KNa2PO4 [P-421c] | r²SCAN | volumetric mass density 2.70 g/cm³ | formation energy with respect to competing phases 38 meV/atom | E_coh 4.56 eV per atom
CuN3Sr3V [#147] | HSE06 | mean atomic volume 20.8 Å³/atom
NO15W6 [#8] | r2SCAN, from the optical spectrum | plasma frequency of the conduction electrons 3.58 eV
Zr3Al3C [Fd-3m] | r2SCAN with the coupling to phonons | Sommerfeld constant from r2SCAN with any spin-orbit coupling correction included 21.59 mJ/(mol K²)
Cu3In [Fm-3m] | LDA | mean atomic volume 13.1 Å³/atom
LiSrAlSb2 [P2/m], (21-1) surface | r²SCAN | surface energy per unit area 0.51 J/m^2
Ca3N4Ta2 [#164] | PBEsol | magnetic moment per atom 0.00 μ_B/atom
Li6Zn5Mo11N22 [P3m1] | r2SCAN+rVV10 | volumetric mass density 6.62 g/cm³ | formation energy with respect to competing phases 73 meV/atom | E_coh 4.94 eV per atom | electronic DOS g(EF) 0.26 per eV per atom
palladium disulfide [#15], temperature: 600, bands: hse06, carriers: electrons, doping: 19 | r2SCAN's bands fitted to HSE06's (with spin-orbit coupling) | SOC-included HSE06 gap of the input bands 1.09 eV
In2MgP4Si [#121] | r²SCAN | mean atomic volume 23.2 Å³/atom
BRh2 [#60] | r²SCAN | shear elastic modulus 46 GPa | modulus of elasticity in tension 130 GPa
La4O10 [#12] | HSE06 | computed VBM–CBM gap 1.46 eV
Hf2O3Se [P21], gap: HSE06, wavelength: 589, thickness: 500 | r2SCAN+rVV10 with independent particles and HSE06's gap, at 589 nm | sub-direct-gap refractive index n(589 nm) 2.47 | birefringence at 589 nm (if below the direct band gap) 0.112
AsGaSZn [#160], temperature: 300 | r2SCAN+rVV10 | κL along the highest-κ direction at 300 K (r2SCAN, BTE) 22.13 W m⁻¹ K⁻¹ | isotropic average of the lattice thermal conductivity tensor at 300 K without isotopic disorder (phonon Boltzmann equation, r2SCAN meta-GGA) 22.59 W m⁻¹ K⁻¹ | r2SCAN BTE 4ph share of heat-carrying phonon scattering at T = 300 K 10.5 % | phonon MFP at 50% of cumulative κL at 300 K from the Boltzmann transport equation with r2SCAN 203.9 nm | r2SCAN phonon thermal conductivity in the a direction at 300 K from Boltzmann transport theory 22.13 W m⁻¹ K⁻¹ | κL along b at 300 K (r2SCAN, phonon BTE) 22.13 W m⁻¹ K⁻¹
Sn(C2H6)(HF)2F2·2H2O [P1] | r2SCAN+rVV10 | volumetric mass density 2.19 g/cm³ | formation energy with respect to competing phases 60 meV/atom | E_coh 3.71 eV per atom
AgCs2TaTe4 [#70] | r²SCAN | formation energy per atom -0.83 eV per atom
(11-20)-oriented BaO6SrV2 surface [#194] | r²SCAN | vacuum work function 3.82 eV
Al3Ga2I9Se [#1] | r²SCAN | mean atomic volume 43.7 Å³/atom
(0 1 1)-oriented BaIn2Te4 surface [#66] | r2SCAN+rVV10 | ionization potential (IP) 5.75 eV
(2 1 -2)-oriented Mg8Mn2Ni3O13 surface [#1] | r2SCAN+U | surface energy per unit area 1.03 J/m^2
Li2TeO4 [P4122] | HSE06 | computed VBM–CBM gap 4.43 eV
CuLiO2Sc2Se2 [#115], temperature: 600, bands: hse06, doping: 21 | Boltzmann transport at a constant relaxation time (r2SCAN's bands fitted to HSE06's, with spin-orbit coupling) | CRTA Seebeck coefficient α at an n-type doping level of 10²¹ cm⁻³ and 600 K -143 uV/K | m*_cond (n-type, n = 10²¹ cm⁻³, T = 600 K) 1.40 m0 | Nv*K* at 600 K for an electron density of 10²¹ cm⁻³ 2.9 | power factor S²σ at optimal electron doping at 600 K for a relaxation time of 10 fs 41.3 μW/(cm K²) | (S²σ)_max for electron doping along the highest-PF axis (CRTA, τ = 10 fs, T = 600 K) 53.0 μW/(cm K²) | peak σS² along the most favorable axis relative to σS² along the least favorable axis at equal n-type doping (600 K) 1.5
Rb3TbF6 [I4/mmm] | DD-r2SCANH (remark: 4f levels left out) | computed VBM–CBM gap 10.82 eV
KBaBiUO7 [Imma], (013) surface | r²SCAN (remark: may be polar) | surface energy per unit area 0.89 J/m^2
InIrMg [#131] | r²SCAN | computed VBM–CBM gap 0.00 eV
Al11Cu5Li16 [#216] | PBEsol | shear elastic modulus 42 GPa | modulus of elasticity in tension 100 GPa
In7S7Se2 [#12] | r2SCAN+rVV10 | polarised reflectance contrast ΔR at 555 nm 3 points
(1 1 0)-oriented BBeTa surface [#109] | r²SCAN | vacuum work function 4.60 eV
inverse perovskite strontium lithium hydride | r2SCAN+rVV10 | volumetric mass density 3.00 g/cm³ | formation energy with respect to competing phases -27 meV/atom | E_coh 2.75 eV per atom; vs observed: density 2.877 g/cm³ (perovskite, X-ray powder diffraction)
CuGe3Si [#164], gap: HSE06, wavelength: 365, period: 100, width: 30, height: 150 | Meep, on r2SCAN | wire grid polarizer contrast ratio at 365 nm 55.4 dB | wire-grid polarizer transmittance at 365 nm 56 %
PdB5P7O26 [P2], (001) surface | r²SCAN | surface energy per unit area 0.85 J/m^2
orthorhombic LaGaO3 [Pnma] | the study of doping limits (r2SCAN, against HSE06's band edges) | p-type doping limit above the VBM 1.16 eV | n-type Fermi-level pinning position below the conduction band edge 1.12 eV